r2SCAN predicts that Sc3S4 (Cmmm) has a least plasma energy over polarisations of 3.36 eV, a ratio of the second-greatest to the greatest of the three principal plasma energies of 0.97, a share of sunlight that a flat surface absorbs of 66 %, a plasmonic quality −ε1/ε2 at 1064 nm of 2.45, a reflectance at 1064 nm of 58 % and a contrast of the reflectance between polarisations at 1064 nm of 68 points.

r2SCAN gives LaN2Ti (Pnma) (wavelength: 5000, thickness: 10) a least plasma energy over polarisations of 1.82 eV, a ratio of the second-greatest to the greatest of the three principal plasma energies of 0.93, a reflectance at 5000 nm of 79 %, a plasmonic quality −ε1/ε2 at 5000 nm of 0.56, a lightness L* of 59 and a redness a* of -2.

r2SCAN predicts that perovskite O3SrV has a least plasma energy over polarisations of 3.26 eV, a ratio of the second-greatest to the greatest of the three principal plasma energies of 1, a share of sunlight that a flat surface absorbs of 67 %, a transmittance of daylight through a film 200 nm thick of 52 %, a plasmonic quality −ε1/ε2 at 555 nm of 0.00 and a reflectance at 555 nm of 15 %.

r2SCAN gives LaN7Sm2Th4 (P6_3/mmc) a least plasma energy over polarisations of 3.26 eV, a ratio of the second-greatest to the greatest of the three principal plasma energies of 1, a share of sunlight that a flat surface absorbs of 49 %, a transmittance of daylight through a film 10 nm thick of 83 %, a plasmonic quality −ε1/ε2 at 633 nm of 0.76 and a reflectance at 633 nm of 42 %.

r²SCAN+rVV10 predicts that In22O32SnZn (P-42m) (wavelength: 555, thickness: 200) has a least plasma energy over polarisations of 2.37 eV, a ratio of the second-greatest to the greatest of the three principal plasma energies of 0.98, a reflectance at 555 nm of 6 %, a plasmonic quality −ε1/ε2 at 555 nm of 0.00, a lightness L* of 33 and a redness a* of 16.

r2SCAN predicts that SrNd2B15H2 (I4/mmm) has a least plasma energy over polarisations of 0.46 eV, a ratio of the second-greatest to the greatest of the three principal plasma energies of 1, a share of sunlight that a flat surface absorbs of 49 %, a transmittance of daylight through a film 10 nm thick of 85 %, a plasmonic quality −ε1/ε2 at 633 nm of 0.00 and a reflectance at 633 nm of 5 %.

r2SCAN gives GeLi2Na4S2Sb (I4/mmm) a least plasma energy over polarisations of 0.08 eV, a ratio of the second-greatest to the greatest of the three principal plasma energies of 1, a share of sunlight that a flat surface absorbs of 43 %, a transmittance of daylight through a film 10 nm thick of 83 %, a plasmonic quality −ε1/ε2 at 633 nm of 1.32 and a reflectance at 633 nm of 59 %.

r2SCAN gives CaN2O2Y3 (I4/mmm) a least plasma energy over polarisations of 3.94 eV, a ratio of the second-greatest to the greatest of the three principal plasma energies of 1, a share of sunlight that a flat surface absorbs of 47 %, a transmittance of daylight through a film 10 nm thick of 96 %, a plasmonic quality −ε1/ε2 at 633 nm of 0.54 and a reflectance at 633 nm of 34 %.

r2SCAN predicts that Ba6In2Ni (P2_1/c) (wavelength: 633, thickness: 10) has a least plasma energy over polarisations of 0.94 eV, a ratio of the second-greatest to the greatest of the three principal plasma energies of 0.99, a reflectance at 633 nm of 50 %, a plasmonic quality −ε1/ε2 at 633 nm of 0.20, a lightness L* of 76 and a redness a* of -3.

r2SCAN gives CuC5O2N2H3Br (Pmc2_1) a least plasma energy over polarisations of 0.03 eV, a ratio of the second-greatest to the greatest of the three principal plasma energies of 0.86, a share of sunlight that a flat surface absorbs of 85 %, a transmittance of daylight through a film 10 nm thick of 89 %, a plasmonic quality −ε1/ε2 at 633 nm of 0.00 and a reflectance at 633 nm of 11 %.

r2SCAN predicts that BC2Li3 (C2/m) has a least plasma energy over polarisations of 2.43 eV, a ratio of the second-greatest to the greatest of the three principal plasma energies of 0.93, a share of sunlight that a flat surface absorbs of 37 %, a transmittance of daylight through a film 10 nm thick of 80 %, a plasmonic quality −ε1/ε2 at 633 nm of 2.52 and a reflectance at 633 nm of 61 %.

r2SCAN gives Cl2Dy2P (P-3m1) a least plasma energy over polarisations of 0.39 eV, a ratio of the second-greatest to the greatest of the three principal plasma energies of 1, a share of sunlight that a flat surface absorbs of 57 %, a transmittance of daylight through a film 10 nm thick of 80 %, a plasmonic quality −ε1/ε2 at 633 nm of 0.00 and a reflectance at 633 nm of 9 %.

r2SCAN predicts that Ac4S3Sb (C2/m) has a least plasma energy over polarisations of 3.59 eV, a ratio of the second-greatest to the greatest of the three principal plasma energies of 0.96, a share of sunlight that a flat surface absorbs of 50 %, a transmittance of daylight through a film 200 nm thick of 4 %, a plasmonic quality −ε1/ε2 at 555 nm of 0.00 and a reflectance at 555 nm of 11 %.

PBEsol predicts that CsCl-type InPd (wavelength: 633, thickness: 10) has a least plasma energy over polarisations of 7.79 eV, a ratio of the second-greatest to the greatest of the three principal plasma energies of 1, a reflectance at 633 nm of 42 %, a plasmonic quality −ε1/ε2 at 633 nm of 0.20, a lightness L* of 73 and a redness a* of -2.

r2SCAN predicts that Sc2SbI2 (P-3m1) has a least plasma energy over polarisations of 0.45 eV, a ratio of the second-greatest to the greatest of the three principal plasma energies of 1, a share of sunlight that a flat surface absorbs of 70 %, a transmittance of daylight through a film 200 nm thick of 6 %, a plasmonic quality −ε1/ε2 at 555 nm of 0.00 and a reflectance at 555 nm of 17 %.

r2SCAN gives ordered Rb0.5Na0.5Au2 (F-43m) a least plasma energy over polarisations of 4.99 eV, a ratio of the second-greatest to the greatest of the three principal plasma energies of 1, a share of sunlight that a flat surface absorbs of 36 %, a transmittance of daylight through a film 10 nm thick of 63 %, a plasmonic quality −ε1/ε2 at 633 nm of 2.06 and a reflectance at 633 nm of 78 %.